First-principles data

Calculations on Cd4Hg2MgTe8Zn in P1 with AM05 (remark: doubtful: it includes the strain energy of another functional's geometry) yield an E_mix (ref. Cd2HgZnTe4 and Cd2HgMgTe4, both Cm) of 0.523 meV atom⁻¹.